Compound; Symmetry; Theory; Remark; Result
orthorhombic YAgSnS₃; Pnma, no. 62; r2SCAN meta-GGA; -; "hole eff. mass (b direction) 0.33 m_e; hole effective mass along a 0.33 m_e; effective mass of holes in the c direction 2.2 m_e"
Na3Tm2BiTe6; C2/m; r2SCAN+rVV10; -; "hole eff. mass (8° from a) 0.86 m_e; hole eff. mass (b direction) 1.1 m_e; hole effective mass at 8 degrees from the direction perpendicular to the ab plane 3.0 m_e"
trigonal KGaCr₂O₈; P3̄, no. 147; r2SCAN meta-GGA; -; "hole effective mass in the ab plane 4.0 m_e; effective mass of holes in the c direction 3.3 m_e"
triclinic Li₂AgOsCl₈; P1̄, no. 2; r2SCAN+rVV10; -; "effective mass of holes at 3° to the c-axis 0.88 m_e; hole effective mass at 4° from the normal to the ac plane 6.9 m_e; hole eff. mass (3° from a) 27 m_e"
monoclinic K₅AlW₆O₂₂; C2, no. 5; r2SCAN meta-GGA; -; "hole eff. mass (20° from a) 26 m_e; hole eff. mass (b direction) 29 m_e"
Cs2GeTeS2; C2/m; r2SCAN+rVV10; -; "hole eff. mass (b direction) 0.57 m_e; effective mass of holes at 6° to the c-axis 1.4 m_e; mh at 6° to the (100) plane normal 3.1 m_e"
Co4TeO8; P-1; r2SCAN+U; -; "hole mass along an axis tilted 3° from [110] 1.6 m_e; hole mass along an axis tilted 2° from [11̄0] 2.5 m_e; hole effective mass at 2 degrees from the direction perpendicular to the ab plane 15 m_e"
monoclinic CsTlHg₂F₈; P2/m, no. 10; r2SCAN meta-GGA; -; "hole eff. mass (b direction) 1.8 m_e; hole mass along an axis tilted 12° from [101] 3.4 m_e; hole mass along an axis tilted 16° from [101̄] 25 m_e"
triclinic V₃OF₁₁; P1̄, no. 2; r2SCAN+U+rVV10; -; "hole mass mh at 6° off the b-axis 3.2 m_e; mh at 6° to the (100) plane normal 28 m_e"
tetragonal Nb₂RuPtSn₂; I4̄2d, no. 122; r2SCAN meta-GGA; -; "hole effective mass in the ab plane 0.90 m_e; effective mass of holes in the c direction 4.6 m_e"
monoclinic Ta₂O₅; Cm, no. 8; r2SCAN meta-GGA; -; "effective mass of holes at 11° to the c-axis 1.9 m_e; mh at 11° to the (100) plane normal 4.3 m_e; hole eff. mass (b direction) 5.9 m_e"
orthorhombic RbCuUTe₃; Cmcm, no. 63; r2SCAN+rVV10; -; "effective mass of holes in the c direction 1.1 m_e; hole effective mass along a 29 m_e"
MnSnF6; R-3; r2SCAN+U; -; "hole effective mass in the ab plane 4.4 m_e; effective mass of holes in the c direction 2.8 m_e"
monoclinic C₁₀H₆AgNO₂; C2/c, no. 15; r2SCAN+rVV10; -; "hole mass along an axis tilted 11° from [101̄] 20 m_e; hole eff. mass (b direction) 39 m_e"
monoclinic Pb₄O(PO₄)₂; P2₁/c, no. 14; r2SCAN meta-GGA; -; "hole eff. mass (b direction) 2.6 m_e; hole eff. mass (2° from a) 3.1 m_e; hole effective mass at 2 degrees from the direction perpendicular to the ab plane 26 m_e"
orthorhombic Ca₂NbN₃; Cmc2₁, no. 36; r2SCAN meta-GGA; -; "effective mass of holes in the c direction 2.2 m_e; hole effective mass along a 4.9 m_e; hole eff. mass (b direction) 16 m_e"
monoclinic NaYbAs₂O₇; C2, no. 5; r2SCAN meta-GGA; -; "hole eff. mass (b direction) 8.2 m_e; hole mass along an axis tilted 6° from [101] 11 m_e; effective mass of holes at 20° to the c-axis 27 m_e"
orthorhombic Ac₃FeO₆; Cmc2₁, no. 36; r2SCAN+U; -; "hole eff. mass (b direction) 4.9 m_e; effective mass of holes in the c direction 5.6 m_e; hole effective mass along a 17 m_e"
monoclinic CrP₂O₇; P2₁/c, no. 14; r2SCAN+U; -; "mh at 5° to the (100) plane normal 6.1 m_e; effective mass of holes at 5° to the c-axis 6.7 m_e; hole eff. mass (b direction) 10 m_e"
MnAl2Te4; P-42m; r2SCAN+rVV10; -; "hole effective mass in the ab plane 0.50 m_e; effective mass of holes in the c direction 1.4 m_e"
Ag2Mn2Fe(PO4)3; C2; r2SCAN+U; -; "hole mass along an axis tilted 13° from [101̄] 3.6 m_e; hole mass along an axis tilted 23° from [101] 11 m_e; hole eff. mass (b direction) 37 m_e"
monoclinic C₂H₆ClN₃OS; P2₁/c, no. 14; r2SCAN+rVV10; -; "hole eff. mass (b direction) 1.7 m_e; hole effective mass along a 2.5 m_e"
tetragonal Ba₃SrCl₄F₄; P4mm, no. 99; r2SCAN meta-GGA; -; "hole effective mass in the ab plane 5.0 m_e; effective mass of holes in the c direction 26 m_e"
monoclinic Y₂AgNpO₈; C2/m, no. 12; r2SCAN meta-GGA; Its Ag is formally divalent, but has no moment here. Opposed spins weren't tried, and may lie lower and have a far wider gap, so this state and its values may be false; "hole eff. mass (b direction) 1.6 m_e; hole mass along an axis tilted 20° from [101̄] 7.2 m_e; hole effective mass at 21 degrees from the direction perpendicular to the ab plane 14 m_e"
orthorhombic K₂MgHF₃; Immm, no. 71; r2SCAN meta-GGA; -; "hole effective mass along a 1.2 m_e; hole eff. mass (b direction) 2.2 m_e"
monoclinic ErMo₂SbO₉; C2/c, no. 15; r2SCAN meta-GGA; -; "hole eff. mass (11° from a) 6.7 m_e; hole effective mass at 11 degrees from the direction perpendicular to the ab plane 18 m_e"
ZrCuSiAs-type LaMnAsO; P4/nmm; r2SCAN meta-GGA; -; "hole effective mass in the ab plane 0.49 m_e; effective mass of holes in the c direction 13 m_e"
ZnZrO3; R-3c; r2SCAN meta-GGA; -; "hole effective mass in the ab plane 1.5 m_e; effective mass of holes in the c direction 3.7 m_e"
monoclinic CaGe₇N₁₀; Pc, no. 7; r2SCAN meta-GGA; -; "hole effective mass perpendicular to the bc plane 6.9 m_e; hole eff. mass (b direction) 9.8 m_e; effective mass of holes in the c direction 23 m_e"
Sn3SbF9; Pbcm; r2SCAN meta-GGA; -; "effective mass of holes in the c direction 0.92 m_e; hole effective mass along a 2.3 m_e; hole eff. mass (b direction) 3.2 m_e"
monoclinic Na₂Pb₃US₆; C2/m, no. 12; r2SCAN+rVV10; -; "hole eff. mass (5° from a) 8.6 m_e; hole effective mass at 5 degrees from the direction perpendicular to the ab plane 12 m_e; hole eff. mass (b direction) 18 m_e"
C10H11N3O; Cc; r2SCAN+rVV10; -; "hole mass along an axis tilted 14° from [101] 1.6 m_e; hole mass along an axis tilted 15° from [101̄] 8.8 m_e; hole eff. mass (b direction) 20 m_e"